DFT results

HfTi7N4 (space group Imm2), (010) surface, 6.9 Å film by HISS (remark: doubtful: it includes the strain energy of another functional's geometry) -> surface energy 2.47 J/m2
Sr3AlO4F (space group I4/mcm), lanthanum-on-strontium substitution (La_Sr) (10-fold site), substituted fraction x = 1/12 by DD-PBE0 (remark: doubtful) -> net spin moment of the cell 0.500 μB, largest spin moment on one atom 0.183 μB
Mn6BSi2 (space group P-62m) by MACE-MPA-0 (machine-learned potential) -> shear modulus (Hill average) 92.51 GPa, Young's modulus (Hill average) 227.7 GPa, elastic constant C11 245.4 GPa, elastic constant C12 87.83 GPa, elastic constant C13 101.9 GPa, elastic constant C33 196.9 GPa
NaFeP (space group P4/nmm), (1 0 1) slab, film thickness 13.1 Å by PBEsol+DMFT -> largest lasting moment of a d shell in the paramagnet 1.367 μB, largest instantaneous moment of a d shell 2.033 μB, mass enhancement of the quasiparticles 2.744